Computed values

A Ta substitutional in germanium (net spin 1 μB at charge 0 and 2 μB at charge -1) was studied in HSE06 (remark: such values missed their lab check), where its relaxation energy (charge 0, from the geometry of charge -1) equals 0.03 eV, its Huang Rhys factor (charge 0, from the geometry of charge -1) equals 2.0, its effective phonon energy (charge 0, along the 0/-1 configuration coordinate) equals 16 meV, its relaxation energy (charge -1, from the geometry of charge 0) equals 0.03 eV, its Huang Rhys factor (charge -1, from the geometry of charge 0) equals 2.0 and its effective phonon energy (charge -1, along the 0/-1 configuration coordinate) equals 16 meV.
A C atom occupying an O lattice site in polar orthorhombic hafnium dioxide (No. 29) (on the 4a site with 4 Hf + 3 O neighbours at a mean 2.33 Å) was studied in r²SCAN with HSE06 band edges, where its zero phonon line (hole capture at charge -2) equals 3.09 eV, its relaxation energy (hole capture at charge -2) equals 0.93 eV, its mean phonon energy (hole capture at charge -2) equals 52 meV, its lower bound on the Huang Rhys factor (hole capture at charge -2) equals 17.9, its classical barrier to nonradiative capture (hole capture at charge -2) equals 1.24 eV and its emission width at 300 K (hole capture at charge -2) equals 0.59 eV.
Within CCSD(T)//PBE0-D3(BJ), the gas-phase reaction BCl2(OEt) → BHCl2 + MeCHO (remark: not checked against measurements) is found to have an activation enthalpy at 298 K (one step) of 243.6 kJ/mol.
Ba on Ga's site in ZnInGaO4 (R3m) was studied in HSE06 (remark: a further charge may be stable; not checked against measurements), where its highest stable charge equals 0.00 e and its lowest stable charge equals -1 e.
The reaction O-Hf(MeCp)2(OMe)* + H2O → O-Hf(MeCp)2(OH)* + MeOH (co-reactant's ligand exchange; following O-H* + Hf(MeCp)2Me(OMe) → O-Hf(MeCp)2(OMe)* + CH4; the grafted Hf is bonded to one O of the surface) on SiO2(101) surface (α-cristobalite) bearing 4.9 OH/nm² as single silanols (1.63 nm² cell) was studied in transition-state theory on RPBE//r²SCAN+rVV10 (remark: r2SCAN+rVV10 missed its lab check on barriers; a higher saddle may lie on the way), where its log10 of the rate constant of crossing the barrier in s⁻¹ (from the adsorbed state, 300 °C) equals -1.9 and its log10 of the rate constant of crossing the barrier in s⁻¹ (from the adsorbed state, 400 °C) equals 0.1.
one Zn atom on defect-free freestanding single-layer 1H-MoS2 (where it lands) was studied in r²SCAN+rVV10 (remark: this method missed its lab check), where its distance from the sheet's mid-plane equals 4.21 Å.
Within ωB97M-V/SMD//B3LYP-D4 with no outer waters and a literature proton hydration energy, the aqueous ligand substitution [PtCl3(OH)(H2O)2] + H⁺ + Cl⁻ → [PtCl4(H2O)2] + H2O (remark: not checked against measurements, and ωB97M-V/SMD's mean absolute error on binding constants is 8.1 log units) is found to have a log10 of the equilibrium constant at 25 °C of 9.3 and a standard Gibbs energy of reaction at 25 °C of -52.9 kJ/mol.
Within optB88-vdW//r²SCAN+rVV10, the reaction O-H* + Mo(cht)(CO)3 → O-Mo(CO)3(cht·H)* (Mo(cht)(CO)3 = tricarbonyl(cycloheptatriene)molybdenum) on β-Si3N4(0001) with 6.0 × 10¹⁴ cm⁻² OH and 6.0 × 10¹⁴ cm⁻² NH (1.50 nm² cell) (remark: not checked against measurements; the slab has a lower form) is found to have a reaction energy (from the separated reactants to the adsorbed products) of -0.66 eV.
Within r²SCAN + spin-orbit coupling + Boltzmann transport with a constant mean free path, Ca2MgPd2 (Immm) (r2SCAN structure, axes a < b < c) (remark: the same calculation in r2SCAN missed its lab check; the mean Hall coefficient's sign depends on the scattering that is assumed) is found to have an ordinary weak-field Hall coefficient at 295 K (negative if electron-like) (field along a) of 0.834 ×10⁻¹⁰ m³/C, an ordinary weak-field Hall coefficient at 295 K (negative if electron-like) (field along b) of 0.772 ×10⁻¹⁰ m³/C, an ordinary weak-field Hall coefficient at 295 K (negative if electron-like) (field along c) of 0.075 ×10⁻¹⁰ m³/C and an ordinary weak-field Hall coefficient at 295 K (negative if electron-like) (averaged over directions) of 0.560 ×10⁻¹⁰ m³/C.
the ligand substitution [Ni(H2O)6]²⁺ + C2H3O2⁻ ⇄ [Ni(C2H3O2)(H2O)5]⁺ + H2O in aqueous medium (ligand, in any protonation state: acetate) was studied in ωB97M-V/C-PCM//B3LYP-D4 with no outer waters (remark: the same calculation in ωB97M-V/SMD missed its lab check), where its log10 of the binding constant at 25 °C equals 13.4.
gaseous BH2 (name: boron dihydride) was studied in ωB97M-V without VV10//ωB97X-D3(BJ) (remark: not checked against measurements), where its mean static electronic polarizability equals 3.15 Å³.
V_O + H + F near the a-SiO2/a-InGaZnO4 interface (model 2) (3.2 Å into the amorphous InGaZnO4 from interface 1) was studied in HSE06 (remark: one site in one model), where its net spin moment (charge state +2) equals 0.00 μB.
the gas-phase dissociation Hf(OiPr)⁺ → Hf⁺ + OiPr was studied in ωB97M-V//ωB97X-D3(BJ) (remark: not checked against measurements; spin-contaminated; an atom's spin-orbit lowering may be too small), where its dissociation energy at 0 K equals 5.77 eV.
lanthanum-doped HfO2 in the polar Pca2_1 phase, La on 6.25% of cation sites with compensating V_O on 1.56% of O sites ((111) film at -2% biaxial strain, one quasi-random Hf30La2O63 cell, single domain, axis 1 the long one and 3 along the polarization as counted from fluorite) was studied in PBEsol (remark: not checked against measurements), where its piezoelectric constant d33,f of a clamped film (along its normal) equals -7.05 pm/V.
the cleavage of the Si–N bond by aqueous F⁻ in the Si(CH3)(NH2)2-NHSiH3 cluster model of SiCN (3 further explicit waters, etchant at 1 mol/L, associative path) was studied in ωB97M-V/C-PCM//B3LYP-D4 (remark: this method missed its lab check; in ωB97M-V/SMD it lies below a neighboring minimum, so is no barrier from that side), where its Gibbs energy of the third transition state relative to the separated reactants (Si-N breaks, 25 °C) equals 79.9 kJ/mol.
Within DD-PBE0, the F_O defect in a-In-Zn-O (In/Zn = 1/2) (at an O site originally bonded to Zn at 1.99 Å, In at 2.17 Å, In at 2.19 Å, In at 2.35 Å) (remark: a learned potential made the glass; not checked against measurements; one site in one model) is found to have a transition level below conduction band (+1/-1) of -1.10 eV.
Within scalar-relativistic r²SCAN, an isolated pair of neutral N and Lu atoms (lowest electronic state found, head-on collision, by centre-of-mass energy) (remark: not checked against measurements) is found to have a distance of closest approach (at 1 eV) of 1.400 Å, a distance of closest approach (at 3 eV) of 1.344 Å, a distance of closest approach (at 10 eV) of 1.218 Å, a distance of closest approach (at 30 eV) of 1.050 Å, a distance of closest approach (at 100 eV) of 0.844 Å and a distance of closest approach (at 300 eV) of 0.653 Å.
the gas-phase abstraction RhCl3 + H → RhCl2 + HCl was studied in ωB97M-V//ωB97X-D3(BJ), where its Eckart tunneling factor at the highest transition state (100 °C, doublet path) equals 1, its Eckart tunneling factor at the highest transition state (200 °C, doublet path) equals 1, its Eckart tunneling factor at the highest transition state (300 °C, doublet path) equals 1 and its Eckart tunneling factor at the highest transition state (400 °C, doublet path) equals 1.
Within RPBE, S on the Si site at the Σ11 (113)[1-10] symmetric tilt grain boundary in fluorite NiSi2 (one solute atom per 0.72 nm²) (remark: not checked against measurements) is found to have a segregation energy from a substitutional site in bulk NiSi2 (negative if bound) (most stable site) of -1.37 eV.
A Si atom (bonded to 4 O at 1.56 to 1.76 Å; 2.5 Å from the defect's centre; 5.6 Å into the amorphous SiO2 from the interface) at a Si dangling bond (backed by three O) (charge +1; 4.3 Å into the amorphous SiO2 from the interface) in a stack of SiO2/Si(001) (model 4) was studied in HSE06 (remark: one small model of the interface), where its intrinsic-atomic-orbital (IAO) charge of Si (ground state) equals 1.84 e.
the 180° domain wall on (21-30) in wurtzite CuI (an IDB* with a kink every 2½ cells, whose step moves those kinks, at -3% biaxial strain across the polar axis) was studied in r2SCAN (remark: not checked against measurements), where its change in polarization across the wall equals 57.2 μC/cm².
Within CCSD(T)//ωB97X-D3(BJ), the gas-phase oxidative addition Ir(EtCp) + CH4 → IrH(EtCp)(CH3) (remark: the same calculation in ωB97M-V missed its lab check on activation energies; strong spin-orbit coupling is left out; its basis overbinds saddles with such heavy atoms, so the barrier is probably too low) is found to have a transition-state enthalpy at 298 K (relative to the separated reactants, singlet path, step 2 of 2) of -73.1 kJ/mol.
ZrO2:Gd,Ti (antipolar Pbca, Gd = 6.25% of cations, Ti = 3.12% of cations, compensating V_O = 1.56% of O sites) (stress-free, one quasi-random Zr29Gd2TiO63 cell) was studied in PBEsol (remark: not checked against measurements), where its energy relative to the polar Pca21 phase equals -7.1 meV per formula unit.
Within PBEsol on r²SCAN geometries, the model's 5 Mo atoms bonded to ten Mo and one O in the electrode in a stack of Mo(110)/m-HfO2(010)/Mo(110) (+5.6 O/nm²) (remark: atoms' shifts narrowly missed their lab check; one small model of the interface) is found to have a mean initial-state Mo 3d binding-energy shift (relative to the mean line inside the electrode) of 0.04 eV, a lowest initial-state Mo 3d binding-energy shift (relative to the mean line inside the electrode) of -0.05 eV and a highest initial-state Mo 3d binding-energy shift (relative to the mean line inside the electrode) of 0.18 eV.